Computed values

Q: What does PBEsol give for BiAs3Te3 (Cm)?
A: The energy of mixing from Bi4Te3 and As4Te3 in the R-3m structure is 17.30 meV/atom.